Calculated properties

Task: estimate the rVV10 result for ScGeSbTe4 (R3m).
Answer: bulk modulus 35 GPa

Task: estimate the PET-OMat-S (machine-learned potential) result for BaPt4Cd intermetallic (F-43m).
Answer: bulk modulus 120 GPa

Task: estimate the DFT-PBEsol result for AgGa7 intermetallic (Fm-3m).
Answer: bulk modulus 65 GPa

Task: estimate the DFT-PBEsol result for magnesium palladium arsenide (Mg2Pd3As) (R-3m).
Answer: bulk modulus 124 GPa

Q: What does DFT-PBEsol give for Mg2Zn3CdSe2Te4 (C2)?
A: The bulk modulus is 47 GPa.

Task: estimate the DFT-HSE06 result for BaTlO6I (P312).
Answer: bulk modulus 80 GPa

Task: estimate the PET-OMat-S (machine-learned potential) result for Sc3IrRuTl (I4/mmm).
Answer: bulk modulus 92 GPa

Q: What does CHGNet 0.3.0 (machine-learned potential) give for K2CoF2Br2 (C2/m)?
A: The bulk modulus is 23 GPa.